Calculated properties

Within PET-MAD-S 1.6 (machine-learned potential), a neutral missing sulfur atom (v$_{\mathrm{S}}$) (5-fold site) in lead tin sulfide (PbSnS$_2$) (Amm2) (24-atom simulation cell, with respect to the elemental phases) (remark: doubtful: it includes the strain energy of another functional's geometry) is found to have a formation energy E$_f$ of 2.55 eV. A neutral missing rubidium atom (v$_{\mathrm{Rb}}$) in cesium rubidium gallium sulfide (CsRbGa$_2$S$_4$) (C2) (32-atom simulation cell, with respect to the elemental phases) was studied in revPBE+D3(BJ) (remark: doubtful: it includes the strain energy of another functional's geometry), where its formation energy E$_f$ equals 4.02 eV. Within r2SCAN+D3(BJ), a neutral missing molybdenum atom (v$_{\mathrm{Mo}}$) (next to 3 S and 3 Se) in Mo$_2$SSe$_3$ (P3m1) (24-atom simulation cell, with respect to the elemental phases) is found to have a formation energy E$_f$ of 6.09 eV. Within PBEsol, neutral antisite copper on the silver sublattice (Cu$_{\mathrm{Ag}}$) (site 2 of 2) in silver copper selenide (Ag$_2$Cu$_3$Se$_4$) (P-43m) (36-atom simulation cell, with respect to the elemental phases) is found to have a formation energy E$_f$ of -0.62 eV. Neutral antisite sulfur on the selenium sublattice (S$_{\mathrm{Se}}$) in In$_4$S$_5$Se (C2) (40-atom simulation cell, with respect to the elemental phases) was studied in r2SCAN+D3(BJ)-ATM, where its formation energy E$_f$ equals -0.32 eV. A neutral Zr vacancy in AlB2-type ZrB2 (P6/mmm) (24-atom cell, B-rich) was studied in WC (remark: doubtful: it includes the strain energy of another functional's geometry), where its formation energy E$_f$ equals 2.94 eV. A neutral native carbon interstitial (C$_{\mathrm{i}}$) in TiSiC$_2$ (R3m) (28-atom simulation cell, with respect to the elemental phases) was studied in PBE, where its formation energy E$_f$ equals 2.63 eV. Within r2SCAN, a neutral vacancy on the As sublattice in AsMoP3W (Cm) (36-atom cell, from the pure elements) (remark: doubtful: it includes the strain energy of another functional's geometry) is found to have a formation energy E$_f$ of 1.54 eV. Within r2SCAN, a neutral missing titanium atom (v$_{\mathrm{Ti}}$) in TiZrCN (R3m) (28-atom simulation cell, with respect to the elemental phases) is found to have a formation energy E$_f$ of 5.78 eV. Within PET-OMat-S (machine-learned potential), neutral antisite hafnium on the antimony sublattice (Hf$_{\mathrm{Sb}}$) in SrHfSb$_2$Te$_2$ (P4mm) (24-atom simulation cell, with respect to the elemental phases) is found to have a formation energy E$_f$ of -0.03 eV. Within LDA, a neutral Se vacancy (site 1 of 3) in InGa3TeSe3 (P3m1) (under -2.4% of biaxial strain in the (0001) plane (on the ordered crystal's own axes), 32-atom cell, from the pure elements) (remark: doubtful: it includes the strain energy of another functional's geometry) is found to have a formation energy E$_f$ of 3.12 eV. Neutral antisite aluminum on the arsenic sublattice (Al$_{\mathrm{As}}$) (site 1 of 3) in Al$_2$Ga$_2$PAs$_3$ (Pm) (32-atom simulation cell, with respect to the elemental phases) was studied in SevenNet-0 (machine-learned potential), where its formation energy E$_f$ equals 1.73 eV. A neutral missing nickel atom (v$_{\mathrm{Ni}}$) in intermetallic Ru$_3$Ni (P-6m2) ((0001) biaxial strain ε = +1%, 36-atom cell, Ru-rich limit) was studied in r2SCAN (remark: doubtful: it includes the strain energy of another functional's geometry), where its formation energy E$_f$ equals 2.22 eV. Within rVV10, a neutral Te vacancy (site 2 of 4) in SnGe4SeTe4 (Cm) (30-atom cell, from the pure elements) is found to have a formation energy E$_f$ of 2.43 eV. A neutral missing indium atom (v$_{\mathrm{In}}$) (4-fold site) in indium telluride (In$_3$Te$_4$) (Fd-3m) (28-atom supercell, In-rich conditions) was studied in PBEsol, where its formation energy E$_f$ equals 0.13 eV. A neutral missing nitrogen atom (v$_{\mathrm{N}}$) (next to 2 Ge and 1 Sn) in Sn$_3$Ge$_3$N$_8$ (P-6) (28-atom simulation cell, with respect to the elemental phases) was studied in r2SCAN, where its formation energy E$_f$ equals 1.92 eV.